Calculated properties

formula & system & theory & remark & result \\
\hline
splitting of chemisorbed SiH$_{2}$F into adsorbed SiHF and a hydrogen adatom on Si-terminated MoSi$_{2}$(112) with the tetragonal structure & - & harmonic transition-state theory on RPBE//rev-vdW-DF2 & the path may rise further; only an estimate, as no saddle converged & log10 k$_{f}$(200 °C) in s⁻¹ 4.8; log10 k$_{f}$(300 °C) in s⁻¹ 6.1; log10 k$_{f}$(400 °C) in s⁻¹ 7.0; base-10 logarithm of the per-site reverse rate constant in s⁻¹ at 300 °C and unit coverages 5.2 \\
SiCl$_{4}$(ads) → SiCl$_{3}$(ads) + Cl(ads) on the Cu(111) surface & - & harmonic transition-state theory on optB88-vdW//rev-vdW-DF2 & the same calculation in rev-vdW-DF2 missed its lab check on barriers & log10 k$_{f}$(200 °C) in s⁻¹ 4.1; log10 k$_{f}$(300 °C) in s⁻¹ 5.7; log10 k$_{f}$(400 °C) in s⁻¹ 6.8; base-10 logarithm of the per-site reverse rate constant in s⁻¹ at 300 °C and unit coverages -0.3; log10 of the reaction probability per gas-surface collision at 300 °C -5.9 \\
reaction cyclo[CH(SiH)CHCHCHCH]* → (Cp)* + SiH* on Sc/Si-terminated ScSi(010) (axes c < a < b) & - & harmonic transition-state theory on r2SCAN+rVV10//rev-vdW-DF2 & the same calculation in rev-vdW-DF2 missed its lab check on barriers; the program warned about an electronic state; the saddle has no imaginary mode on a rigid slab & log10 k$_{f}$(200 °C) in s⁻¹ 9.3; log10 k$_{f}$(300 °C) in s⁻¹ 9.9; log10 k$_{f}$(400 °C) in s⁻¹ 10.2; base-10 logarithm of the per-site reverse rate constant in s⁻¹ at 300 °C and unit coverages -3.2 \\
the reaction CH3CHCHC* → CH2CHCHC* + H* on Al-terminated γ-TiAl(110) & - & harmonic transition-state theory on optB88-vdW//rev-vdW-DF2 & the same calculation in rev-vdW-DF2 missed its lab check on barriers & log10 k$_{f}$(200 °C) in s⁻¹ 0.9; log10 k$_{f}$(300 °C) in s⁻¹ 2.9; log10 k$_{f}$(400 °C) in s⁻¹ 4.3; base-10 logarithm of the per-site reverse rate constant in s⁻¹ at 300 °C and unit coverages 1.5 \\
H transfer from CH$_{3}$OH* to hfac* to form Hhfac* and CH$_{3}$O* on the Ru(0001) surface & Hhfac: hexafluoroacetylacetone (enol), hfac: hexafluoroacetylacetonate & harmonic transition-state theory on RPBE//rev-vdW-DF2 & a lower minimum lies just before the saddle & log10(k$_{f}$/s⁻¹) at 200 °C, per site at unit coverages 9.0; log10(k$_{f}$/s⁻¹) at 300 °C, per site at unit coverages 9.4; log10(k$_{f}$/s⁻¹) at 400 °C, per site at unit coverages 9.7 \\
cyclo[C(CCH$_{2}$)CHCH(O)CHCHCH]* + * → cyclo[C(CCH)CHCH(O)CHCHCH]* + H* over Mo(111) & - & harmonic transition-state theory on optB88-vdW//rev-vdW-DF2 & the same calculation in rev-vdW-DF2 missed its lab check on barriers & log10 k$_{f}$(200 °C) in s⁻¹ 9.3; log10 k$_{f}$(300 °C) in s⁻¹ 10.0; log10 k$_{f}$(400 °C) in s⁻¹ 10.5; base-10 logarithm of the per-site reverse rate constant in s⁻¹ at 300 °C and unit coverages 6.9 \\
SiHI(ads) → SiH(ads) + I(ads) on Ni-terminated δ-Ni$_{2}$Si(100) (axes b < a < c) & - & harmonic transition-state theory on RPBE//rev-vdW-DF2 & - & log10 k$_{f}$(200 °C) in s⁻¹ 8.2; log10 k$_{f}$(300 °C) in s⁻¹ 8.9; log10 k$_{f}$(400 °C) in s⁻¹ 9.4; base-10 logarithm of the per-site reverse rate constant in s⁻¹ at 300 °C and unit coverages 5.4 \\
reaction SiF* + H* → HF* + Si* on Si-terminated MnP-type RhSi(011) (axes b < a < c) & - & harmonic transition-state theory on rev-vdW-DF2 & this method missed its lab check on barriers & log10(k$_{f}$/s⁻¹) at 200 °C, per site at unit coverages -5.5; log10(k$_{f}$/s⁻¹) at 300 °C, per site at unit coverages -2.2; log10(k$_{f}$/s⁻¹) at 400 °C, per site at unit coverages 0.1; base-10 logarithm of the per-site reverse rate constant in s⁻¹ at 300 °C and unit coverages 7.6 \\